Computed values

1. Zn4O3S in I-42m: r2SCAN meta-GGA formation energy -1.40 eV atom⁻¹
2. IrGe(011) slab in Pnma: RPBE E_ads(O) from RPBE 1.42 eV, E_ads of OOH (RPBE) 3.36 eV, RPBE-calculated ΔE_ads(O) − ΔE_ads(OOH) -1.94 eV
3. CuRuGe2 in Pmn21: r2SCAN meta-GGA atomic volume 14.7 A^3/atom
4. Cu3WAsSe3 in Cmc21, no spin: r2SCAN meta-GGA formation energy -0.29 eV atom⁻¹